Formula & Space group & Case & Theory & Remark & Result \\
\hline
Ba2ZrPbO6 & P4/mmm & +1% biaxial strain in the (110) plane, other dimensions held & DFT (PBE) & - & average nearest-neighbour interatomic distance 2.302 Å; minimum first-shell distance around O 2.086 Å; longest O–neighbour distance in the first coordination sphere 2.207 Å \\
CdGe$_{2}$SiS$_{5}$ & Cm & - & DFT (PBE) & doubtful: the gap is so narrow that the bands may be inverted & directionally averaged hole effective mass (harmonic mean) 0.361 mₑ \\
Mg$_{3}$ZnO$_{4}$ & Pm$\bar{3}$m & - & DFT (PBEsol) & - & B$_{0}$ 168 GPa \\
VCrN2 & Pmm2 & - & DFT (PBEsol) & - & density of states within about 0.2 eV of the Fermi energy 0.492 states/eV per atom; avg. Fermi velocity v$_{F}$ 2.577 10⁵ m/s \\